Calculated properties

| Crystal | Space group | Case | Method | Electronic density of states near the Fermi level (within about 0.2 eV) [states/eV per atom] |
|---|---|---|---|---|
| (100)-oriented Sr2Sc2Bi2S surface | I4/mmm, No. 139 | t_film = 9.7 Å | HSE06 | 0.690 |
| (100)-oriented LaRh4Ge2 surface | P4_2/mnm, No. 136 | t_film = 11.6 Å | r2SCAN | 0.609 |